| compound | space group | system | method | result |
|---|---|---|---|---|
| Hf1 Ni6 Sn1 | P4/mmm, tetragonal | Cd atom occupying a Sn lattice site (Cd_Sn), 1 out of 4 | r2SCAN meta-GGA | length of lattice vector a 3.700 angstrom; unit-cell parameter c 7.333 angstrom; ⟨d_NN⟩ (dopant site, 12-fold coordination) 2.618 angstrom; ΔV_atom/V_atom -0.066 % |
| In5S8 | I-4m2 | neutral S vacancy (4-fold site), 26-atom cell | DFT (PBEsol) | density of states N(E) averaged over approximately E_F ± 0.4 eV 0.232 states/eV per atom |